First-principles data

Formula & Symmetry & Method & Result \\
\hline
Hf2NbTiN4 & Pmm2 & r²SCAN & mass density 10.51 g/cm³; mean nearest-neighbour distance 2.184 angstrom; a 3.138 angstrom; unit-cell edge length b 4.430 angstrom; length of lattice vector c 6.294 angstrom; average nearest-neighbor distance at the 6-coordinate Nb site 2.237 angstrom \\
InAl$_2$GaAs$_2$PSb & #6 & r²SCAN & mass density 4.471 g/cm³; mean nearest-neighbour distance 2.467 angstrom; a 7.162 angstrom; unit-cell edge length b 4.148 angstrom; length of lattice vector c 7.186 angstrom; β (conventional cell) 109.7 deg \\
CaYCuSe3 & Cmcm & HSE06 & mass density 5.084 g/cm³; mean nearest-neighbour distance 2.613 angstrom; a 4.004 angstrom; unit-cell edge length b 13.20 angstrom; length of lattice vector c 10.62 angstrom; average nearest-neighbor distance at the 6-coordinate Ca site 3.037 angstrom \\
MgFeO4 & Pnc2 & r²SCAN & mass density 4.046 g/cm³; mean nearest-neighbour distance 1.792 angstrom; a 4.803 angstrom; unit-cell edge length b 4.504 angstrom; length of lattice vector c 5.470 angstrom; average nearest-neighbor distance at the 6-coordinate Fe site 1.859 angstrom \\